Calculated properties

rhombohedral CaIMgSb in R-3m by rVV10 => formation energy -1.18 eV atom⁻¹
monoclinic AuF6NO2 in P2/m, 2 GPa by HSE06+D3(BJ) => min. optical phonon freq. at Γ (imag. as negative) 54.40 cm-1
rhombohedral Ba2BiLaO6 in R-3 by TM => mean atomic volume 17.1 Å³ per atom
tetragonal O4SbTa in I4_1/a by MACE-MPA-0+D3(BJ) (machine-learned potential) (remark: doubtful: the cell is unstable against strain in DFT) => elastic constant C11 177.3 GPa, elastic constant C12 144.6 GPa, elastic constant C13 70.84 GPa, elastic constant C33 183.5 GPa, elastic constant C44 6.21 GPa
monoclinic In2S3Sb2Se2Te in Pm by SCAN+rVV10 => formation energy -0.30 eV atom⁻¹
orthorhombic Ge2ScY in Amm2 by MS-B86bl => mean atomic volume 21.1 Å³ per atom
monoclinic NaO4TaTl2 in Cm by HSE06 => min. optical phonon freq. at Γ (imag. as negative) 36.61 cm-1
hexagonal B6HfTa2 in P6/mmm by WC => N(E) within ~0.2 eV of E_F 0.256 states/eV per atom
Li3NbO4 in I4/mmm, +1.5% biaxial strain in the (110) plane, other dimensions held by PBEsol => min. optical phonon freq. at Γ (imag. as negative) -158.9 cm-1
PbSi6C in P3m1 by r2SCAN => min. optical phonon freq. at Γ (imag. as negative) 37.17 cm-1
orthorhombic Ag5Pt in Cmmm by PBEsol => Debye temperature from elastic wave velocities 246.5 K
tetragonal CuGa4Pd in P4/mmm by rev-vdW-DF2 => N(E) within ~0.2 eV of E_F 0.314 states/eV per atom